| compound | symmetry | case | theory | median velocity of phonons carrying heat along the best-conducting direction [km/s] | median relaxation time of heat-carrying phonons along the highest-κ direction [ps] |
|---|---|---|---|---|---|
| monoclinic LaAu2(SO4)4 | C2/m | T = 600 K | r2SCAN | 1.6 | 2.5 |